Al$_{7}$BN$_{8}$ [Cm], zinc-for-aluminum substitution ($\mathrm{Zn_{Al}}$), ordered alloy, Wyckoff position 4b, coordinated by 4 N at an average distance of 1.90 Å
functional: DD-RSH-CAM
closest zinc–nitrogen distance, charge state +3: 1.84 Å
off-center displacement of Zn (charge state +3): 0.34 Å
closest zinc–nitrogen distance, charge state +2: 1.88 Å
off-center displacement of Zn (charge state +2): 0.26 Å
closest zinc–nitrogen distance, charge state -1: 1.98 Å
off-center displacement of Zn (charge state -1): 0.02 Å

AlN, zinc interstitial ($\mathrm{Zn_{i}}$)
functional: DFT-r2SCAN
closest zinc–nitrogen distance, charge state 0: 1.91 Å